Simulation summary

## rhombohedral perovskite LAO, Sr–Sr complex (Sr_{La}–Sr_{La})
HSE06 hybrid DFT results
remark: the host may rearrange around Sr_La–Sr_La(+1)
pairing energy (energy cost of separating the pair) for Sr_{La}^0 + Sr_{La}^+ ⇌ (Sr_{La}–Sr_{La})^+: 0.30 eV

## baddeleyite (zirconium dioxide), Ca–N complex (Ca_{Zr}–N_{O})
HSE06 hybrid DFT results
remark: the host may rearrange around N_O(+3)
pairing energy (energy cost of separating the pair) for Ca_{Zr}^2- + N_{O}^3+ ⇌ (Ca_{Zr}–N_{O})^+: 2.08 eV

## carbon [Fd-3m], As–As complex (As_{C}–As_{C})
HSE06 hybrid DFT results
pairing energy (energy cost of separating the pair) for As_{C}^+ + As_{C}^+ ⇌ (As_{C}–As_{C})^2+: -3.20 eV

## θ-aluminum oxide, Si–vacancy complex (Si_{Al}–V_{O})
HSE06 hybrid DFT results
remark: Si_Al–v_O(+3) is lower with its parts further apart
pairing energy (energy cost of separating the pair) for E_F at the VBM: -1.13 eV